First-principles data

Formula, Functional, Shortest distance to an Ir atom at the transition state of the lowest-barrier hop [Å], zTS − z_top(clean) for the lowest-barrier hop [Å], Bader charge at the saddle point of the lowest-barrier hop [e], "Absolute value of the Hirshfeld-projected spin moment on the adatom, easiest-hop TS [Bohr magnetons]"
Ge/Ir(111) (single adatom), r2SCAN+rVV10, 2.41, 2.00, 0.52, 0.00